MgPbSe2 (I-42d) by SCAN -> electron band mass 0.47 m₀
Au15AgSn4 (P4/mmm) by LDA (remark: doubtful: it includes the strain energy of another functional's geometry) -> formation energy per atom -0.02 eV/atom
PbGe2Se2Te (P3m1) by rMS-RPBEl -> average volume per atom 26.4 Å^3/atom
Pd6NiAg (P4/mmm) by WC (remark: doubtful) -> magnetic moment 0.17 μB per atom
MgMnIr2 (R-3m) by HSE06 -> magnetic moment 0.00 μB per atom
MnFe8Pt3Pd4 (P4mm) by PBEsol -> single-crystal elastic constant C13 154.1 GPa, single-crystal elastic constant C33 278.4 GPa, single-crystal elastic constant C44 123.5 GPa, largest single-site spin moment (m_max) 3.022 μ_B, Hill-averaged Poisson ratio 0.294, speed of sound (longitudinal, polycrystalline) 5.277 km/s
C2HgN2O2 (Cmce), at a pressure of 1.5 GPa by r2SCAN+D3(BJ) -> average volume per atom 13.9 Å^3/atom
Mg2Sc3MnS8 (R-3m), at a pressure of 2 GPa by r²SCAN -> near-Fermi-level density of states (DOS, window half-width ≈ 0.4 eV) 0.139 states/eV per atom, spin polarisation in the vicinity of the Fermi level 99.95 %, largest single-site spin moment (m_max) 3.722 μ_B